Crystal; Symmetry; System; Theory; Remark; Result
the reaction CHC(O)CCHCO* → CHCC(CH)O* + CO* on Ir(100); -; -; rev-vdW-DF2; not checked against measurements; reaction energy with each species adsorbed separately -0.89 eV
TiN; Fm-3m; cleavage through a sheet of Ta on Ti sites in the (100) plane, 2.79 Ta per nm² or 1 per 4 primitive cells of the plane, neutral cell, cut between atomic planes 2.12 Å apart, with Ti and N outermost on both sides; r2SCAN+rVV10 on r2SCAN geometries; not checked against measurements; "change in relaxed work of separation per Ta atom (bulk-to-surface segregation energy, negative if embrittling) -0.20 eV; relative change in relaxed work of separation with respect to the pure crystal -2.5 %; relaxed work of separation W_sep (both surfaces combined) 3.49 J m⁻²"
β-Si₃N₄; P6₃/m, No. 176; nearest-neighbor C_Si–Al_Si pair, M_tot = 2 μ_B at q = +1, M_tot = 1 μ_B at q = 0; r2SCAN meta-GGA; "the same atoms are lower as another defect; one charge would lose its carrier to a band"; "configuration coordinate displacement ΔQ for the +1/0 transition 1.31 amu^½ Å; maximum atomic displacement between charge states +1 and 0 0.24 Å"
IrSi; Pnma; Mg migration by the vacancy mechanism, on Si's site, paired with a vacancy of Si, axes b < a < c, rich limits set by the pure elements or spontaneous vacancies, ignoring other compounds; PBEsol on r2SCAN geometries; "the same calculation in r2SCAN missed its lab check; an upper bound; diffusion in real samples may be far faster"; "activation energy of diffusion with equilibrium vacancies, Ir-rich 3.21 eV; activation energy of diffusion with equilibrium vacancies, Si-rich 4.66 eV"
amorphous indium-gallium oxide (1:1 In:Ga); -; "O atom (bonded to 2 In and 1 Ga; 3.57 Å from the defect) at an O vacancy (charge +2; the missing O was bonded to 3 In and 1 Ga; nearest metals In at 2.0 Å, In at 2.1 Å, Ga at 2.3 Å, In at 2.5 Å and Ga at 3.3 Å)"; HSE06 on r2SCAN geometries; "such values missed their lab check; a learned potential made the glass; the sign means little, as η is near 1"; ¹⁷O QCC (C_Q) 4.34 MHz
reaction Ir(CH₂CHCH)* → Ir* + CH₂CHCH* on Al/Ir-terminated IrAl(110) precovered with 5.9 Al(CH₃) per nm²; -; simulation cell of 1.02 nm² in the surface plane; optB88-vdW//rev-vdW-DF2; "the same calculation in rev-vdW-DF2 missed its lab check on clean surfaces' barriers; the saddle is mainly another motion than the bond's breaking"; activation barrier for the back reaction starting from separately adsorbed products 1.06 eV
zinc-blende AlP; -; point defect Fᵢ, q = -1, without phonon-carrier scattering; HSE06 (partly with r2SCAN force constants) + T-matrix and Boltzmann transport; "the same calculation in r2SCAN missed its lab check on dopants that give free carriers; the defect's scattering is probably a little low; rough, as an atom is too loosely held to be harmonic"; "300 K lattice thermal conductivity at a defect density of 1E17 cm-3 105 W/m-K; kL (300 K, defect conc. 1e18 cm⁻³) 102 W/m-K; phonon thermal conductivity at 300 K and a defect density of 1 × 10¹⁹ cm⁻³ 84.9 W/m-K; lattice thermal conductivity (LTC) with 1 × 10^20 defects/cm^3 at T = 300 K 43.1 W/m-K; lattice thermal conductivity at 300 K for a defect concentration of 1 × 10²¹ cm⁻³ 15.1 W/m-K"
BN; F-43m; C on N's site next to C on N's site, in its lowest form at each charge; r2SCAN meta-GGA; not checked against measurements; "defect relaxation volume for q = 0 3.6 Å^3; lower bound over defect orientations of the formation energy change per unit tensile biaxial strain in the (001) plane, defect charge 0 -216 meV/%; maximum dE_f/dε over defect orientations for biaxial tensile strain in the (001) plane, charge state 0 16 meV/%; minimum ∂E_form/∂ε over orientations, uniaxial tension along [110] with lateral relaxation, charge state 0 -109 meV/%; dE_f/dε for uniaxial stress ∥ [110] (ε > 0 in tension, q = 0, max. over orientations) 112 meV/%"
fluorine-modified wurtzite ZnO(101̄0) (formerly bare, O substituted by 2 F, 0.7 per nm²); -; recoil ejection of ZnF from the surface, ZnF (bridging ligands included) kicked normal to and out of the surface, 2 Zn-O, 1 Zn-F and 1 F-Zn bonds to the surface, Zn lying 1.36 Å below the top atom, 1.34 nm² lateral cell, 0 K; HSE06 on r2SCAN geometries; not checked against measurements; frozen-fragment dissociation energy for loss of neutral ZnF 6.48 eV
amorphous indium-gallium oxide (2:1 In:Ga); -; "O atom (bonded to 2 In and 1 Ga; 2.85 Å from the defect) at interstitial H (charge -1; as H on metal; nearest metals In at 1.8 Å, In at 2.0 Å, Ga at 2.4 Å, Ga at 3.3 Å and Ga at 3.6 Å)"; r2SCAN meta-GGA; "such values missed their lab check; a learned potential made the glass; usually not the lowest form at this charge"; "¹⁷O QCC (C_Q) 5.31 MHz; electric field gradient asymmetry parameter 0.26"
diamond (C); -; nearest-neighbor Sn_C–Be_C pair, charge +1, spin 1/2, about Cs symmetry, nucleus: C with 4 C at 1.52 to 1.56 Å, 1.52 Å from the atom with the most spin, mean of 2 alike; HSE06 hybrid DFT; -; "isotropic ¹³C hyperfine coupling constant -7.08 MHz; dipolar part of the ¹³C hyperfine interaction, (A∥ − A_iso)/2 2.78 MHz; local spin population from Voronoi analysis 0.014 electrons; l = 0 projected spin population in the atom's PAW sphere -0.001 electrons; p contribution to the site's PAW-sphere spin magnetisation 0.009 electrons"
second intermediate in the aqueous cleavage of the Si-O bond of Si(C6H5)(OH)2-OSiH3 (a cluster model of a low-k film or a silane's monolayer) by H3PO4; -; "3 further explicit waters, etchant at 1 mol/L, associative path; at this point: adduct"; B3LYP-D4/C-PCM; -; silicon–oxygen separation along the bond to the leaving group 1.959 Å
MoSi₂; I4/mmm, No. 139; point defect Ca_Si, element-rich limits at μi = μi(pure element) or where a vacancy formation energy reaches zero, other compounds neglected; r2SCAN meta-GGA; "not checked against measurements; may not be converged with the cell's size"; "dissolution energy of Ca from bulk Ca (Mo-rich) 2.93 eV; dissolution energy of Ca from bulk Ca (Si-rich) 3.63 eV"
an extra Au atom in fluorosilicate glass (SiOF) with 7% F; -; charge 0, mean over cells' lowest sites; PBEsol on r2SCAN geometries; "not checked against measurements; the glass is a bond-switching model"; "solution energy referenced to bulk Au 3.51 eV; dissolution energy with respect to a free Au atom -0.22 eV"
monoclinic HfO₂; P2₁/c, No. 14; nearest-neighbor Si_Hf–Nb_Hf pair, q = 0, S = 1/2, approximately C1 symmetry; HSE06 hybrid DFT; -; "net unpaired spin on all hafnium atoms combined 0.04 electrons; net unpaired spin on all niobium atoms combined 0.77 electrons; net unpaired spin on all oxygen atoms combined 0.19 electrons; net unpaired spin on all silicon atoms combined 0.00 electrons"
gaseous P(iPr)3; -; name: triisopropylphosphine; binary-encounter-Bethe (BEB) theory on G0W0 levels//ωB97X-D3(BJ); this method missed its lab check; maximum total EI cross section 31.4 Å²
amorphous oxide with a metal composition of In:Ga:Zn = 2:1:2; -; "O atom (bonded to 2 In and 1 Zn; 3.12 Å from the defect) at an O vacancy with one H 2.2 Å away (charge -1; as H on metal; the missing O was bonded to 1 In and 3 Zn; the metals nearest to the vacant site are Zn at 1.5 Å, In at 1.9 Å, Zn at 2.4 Å, Zn at 2.5 Å and Zn at 3.7 Å)"; r2SCAN meta-GGA; "such values missed their lab check; a learned potential made the glass; metals trap two of the electrons, and in HSE06 such forms are almost never as stable as charge +1"; "¹⁷O QCC (C_Q) 4.38 MHz; electric field gradient asymmetry parameter 0.63"
CoSi₂(111) with Si–Co–Si trilayer termination and 0.9 I atoms nm⁻² adsorbed on the initially clean surface; -; lateral cell area of 1.10 nm²; rev-vdW-DF2//r2SCAN+rVV10; -; "electron work function 5.09 eV; ΔWF vs. unmodified surface -0.21 eV"
wurtzite GaN; P63mc; Li on Ga's site next to O on N's site, charge +1, spin 1, about C1 symmetry, nucleus: Li with 1 O at 1.91 Å and 3 N at 1.94 to 2.31 Å, part of the defect, 2.23 Å from the atom with the most spin; PBEsol on HSE06 geometries; -; "a_iso(⁷Li) -4.88 MHz; anisotropic ⁷Li hyperfine constant b (A∥ = a + 2b) -0.80 MHz; quadrupole coupling constant χ(⁷Li) 0.20 MHz; local spin population from Voronoi analysis 0.041 electrons"
Si₂CN₄; Aea2, No. 41; point defect Bᵢ; r2SCAN meta-GGA; this charge state isn't settled; Q_Bader(B), q = +3 2.29 e
reaction Ru(cymene)(chd)* → Ru(chd)* + cymene* on Ru(10-15) precovered with 0.6 cymene per nm²; -; 1.69 nm² cell, chd: 1,3-cyclohexadiene, cymene: p-cymene; optB88-vdW//rev-vdW-DF2; "the same calculation in rev-vdW-DF2 missed its lab check on clean surfaces' barriers; the barrier may be far too high, as the path may not begin at the reactant's lowest pose; the search may have missed a lower arrangement of the layer"; transition-state energy referenced to the vapour-phase reactant -4.32 eV
Si vacancy with added H near the interface of HfO2/SiO2 on Si0.75Ge0.25(001) strained to Si; -; depth 3.1 Å in Si₀.₇₅Ge₀.₂₅ from interface 1, upper Si₀.₇₅Ge₀.₂₅(001)/SiO₂ interface; HSE06 hybrid DFT; "one site in one model; not checked against measurements"; hydrogen binding energy relative to the interstitial 6.6 Å inside Si₀.₇₅Ge₀.₂₅, with the Fermi level at the valence band maximum of Si₀.₇₅Ge₀.₂₅ (positive if bound) 2.10 eV
amorphous In-Ga oxide (In:Ga = 1:5); -; "O atom (bonded to 3 Ga; 2.79 Å from the defect) at interstitial H (charge -1; as a hydroxyl; nearest metals Ga at 2.6 Å, Ga at 2.6 Å, Ga at 2.7 Å, Ga at 2.8 Å and Ga at 3.0 Å)"; HSE06 on r2SCAN geometries; "such values missed their lab check; a learned potential made the glass; metals trap two of the electrons, and in HSE06 such forms are almost never as stable as charge +1; includes a lasting rearrangement of the glass"; ¹⁷O QCC (C_Q) 6.21 MHz
missing O atom near the interface of an Al₂O₃ film on Ge(001); -; at 0.6 Å from interface 2 into a-Al₂O₃ (bottom Ge(001) face / a-Al₂O₃), site bonded to 1 Al plus 2 Ge; r2SCAN meta-GGA; "one site in one model; shallow levels aren't counted"; stable charge state throughout the Ge band gap 0.00 e
AlN; -; point defect Ta_Al, M_tot = 1 μ_B at q = +1, M_tot = 2 μ_B at q = 0; HISS; "the carrier changes its orbital on the way; such barriers missed their lab check, and real ones can be far lower"; "classical electron-capture energy barrier from the crossing of the configuration-coordinate curves, initial charge +1 0.60 eV; non-radiative electron-capture barrier by Marcus theory, starting from charge state +1 0.48 eV"
(2×1)-reconstructed Ge(100) surface with each dimer atom capped by a single H; -; etch step (*Ge)2(*GeH)Ge(NH2) + HCl(g) → (*Ge)2GeCl(NH2) + *GeH2 (HCl breaking the Ge-Ge dimer bond), periodic slab with a lateral area of 1.28 nm²; transition-state theory on r2SCAN+rVV10; "this method missed its lab check on barriers; a higher saddle may lie on the way"; "log10(r/s⁻¹) for barrier crossing per vacant site from the gas at 1 Torr and 250 °C -4.5; log10(r/s⁻¹) for barrier crossing per vacant site from the gas at 1 Torr and 600 °C -1.5"
pristine (010) surface of β-Ga₂O₃; -; ordered monolayer of the amine C4H11N (R-NH2 → RNH2*, R = butyl), 3-molecule cell, 4.37 molecules/nm²; rev-vdW-DF2; includes a rearrangement of the surface; "no. of gauche bonds in tails 0 per cell; ⟨N_bonds⟩ (molecule–surface) 1 per molecule; mean N_ads–Ga_surf bond length 2.03 Å"
amorphous Ga-Zn oxide (Ga:Zn = 1:1); -; "Ga atom (neighbours O at 1.81, 1.91, 1.92, 2.02 and 2.02 Å; nearest metal Zn at 2.82 Å), defect-free, quenched sample 3"; LAK ΔSCF on r2SCAN geometries; "not checked against measurements; a learned potential made the glass"; ΔEB(Ga 2p) with respect to the pristine-film Ga average -0.10 eV
zinc-blende GaP; F-43m; N on P's site next to O on P's site, charge +1, Cs symmetry, local vibrational mode: the 2nd highest of 6; r2SCAN meta-GGA; -; change in harmonic vibrational frequency on ¹⁵N labelling of the ¹⁴N atom of the defect -13.9 cm⁻¹
a-La₂O₃/a-HfO₂ interface with a nearby oxygen vacancy; -; 3-coordinated site (all Hf) in amorphous HfO₂, 4.1 Å away from interface 2; TASK; "one site in one model; shallow levels aren't counted; a nearby site is lower; a lower state of another sort isn't counted; a lower structure may be missing"; "stable charge state q at EF = EV (amorphous La₂O₃) 2 e; stable charge state at the CBM of amorphous La₂O₃ -2 e"
amorphous oxide with a metal composition of In:Ga:Zn = 3:1:1; -; "In atom (neighbours O at 2.00, 2.03, 2.05 and 2.12 Å; nearest metal Ga at 3.13 Å; 2.39 Å from the defect) at an O vacancy (charge +2; the missing O was bonded to 3 In and 1 Zn; nearest metals Zn at 2.1 Å, In at 2.3 Å, In at 2.4 Å, In at 2.6 Å and Ga at 3.8 Å)"; r2SCAN ΔSCF; "not checked against measurements; a learned potential made the glass; without the cell's charged background, about 0.2 eV higher per unit of positive charge"; ΔEB(In 3d) with respect to the pristine-film In average 0.86 eV
interstitial H in amorphous Ga-Zn-O with an Ga/Zn atomic ratio of 1/2; -; simulation cell of 156 atoms, sample ID 6, Fermi level at the conduction band bottom, energies vs. ½H₂; DD-PBE0; "a learned potential made the glass; the activation energy is too high, to judge by measurements"; sum of the lowest formation energy and the long-range migration barrier, charge +1 1.17 eV